| Crystal | Symmetry | System | Functional | Remark | Result |
|---|---|---|---|---|---|
| amorphous InGaZnO₄ bearing 6.9 OH groups per square nanometer | - | Si atom (in a molecule with no bond to the surface; bonded to N and 3 C; one of 2 alike) of intact adsorbed SiMe3(NHSiMe3), coverage 0.86 per nm² | r2SCAN ΔSCF on r2SCAN+rVV10 geometries | its lab check passed, but had no case like this; one small patch, and a learned potential made the glass; the surface is metastable, as it has a lower form | core-level Si 2p3/2 binding energy (from the vacuum level of the adsorbate-free surface, calibrated to one measured line) 105.45 eV |
| bare Mo(110) | - | surface Mo atom (bonded to 10 Mo, and to Cl and Si of the adsorbate; 0.1 Å above the adsorbate-free surface's top heavy atom) beside the adsorbed product of the step SiCl4 → SiCl3* + Cl*, coverage 0.89 per nm² | PBEsol ΔSCF on r2SCAN+rVV10 geometries | its lab check passed, but had no case like this; the product may have lower forms | core-level Mo 3d5/2 binding energy (from the Fermi level, calibrated to one measured line) 227.83 eV; core-level Mo 3d5/2 binding-energy shift (relative to the substrate's own line) -0.06 eV |
| quartz (SiO₂) | P3₂21 | Re dopant on a Si site, net spin 2 μB at charge +1 and 1 μB at charge 0 | r2SCAN | such barriers missed their lab check, and real ones can be far lower | Marcus capture barrier (electron capture at charge +1) 0.80 eV; classical capture barrier from the configuration-coordinate curves (hole capture at charge 0) 0.98 eV; Marcus capture barrier (hole capture at charge 0) 0.50 eV |
| diamond cubic Si | - | substitutional Tc, charge 0, spin 1/2, about D2d symmetry, nucleus: Tc with 4 Si at 2.37 Å, part of the defect and with the most spin | HSE06 | transition-metal guests' couplings missed their lab check; the orbital term is left out, and may be large | isotropic ⁹⁹Tc hyperfine coupling a -159 MHz; axial ⁹⁹Tc hyperfine coupling b (A∥ = a + 2b) 91.6 MHz |